formula & case & theory & remark & result \\
\hline
Zr at the Σ7 (321)[-111] symmetric tilt grain boundary in fcc Rh & one solute atom per 0.81 nm² & RPBE & the same calculation in r2SCAN missed its lab check & energy change on moving the solute from a substitutional site in bulk Rh to the most stable segregation site -0.38 eV \\
interfacial Ag in the Rh(111)/Ti-TiN(111) coincidence interface (Ti-terminated TiN) & Γ = 1/1.00 atoms/nm², 16:13 interface supercell, twisted by 13.9°, TiN lattice strained -0.4% and -0.4% & PBEsol & not checked against measurements; an idealized interface, with no sites tried inside the TiN & energy change on moving the solute from a substitutional site in bulk Rh to the most stable segregation site -0.30 eV \\
interfacial W in the Rh(111)/Ta-TaN(0001) coincidence interface (Ta-terminated TaN, WC structure type) & solute replacing the most compressed Rh atom, one per 1.00 nm², 16:13 surface-cell coincidence, 13.9° rotation, strain on TaN 1.5% and 1.5% & r2SCAN & not checked against measurements; an idealized interface, with no sites tried inside the TaN & energy of the segregated solute minus that of the solute on a substitutional site in bulk Rh 0.35 eV \\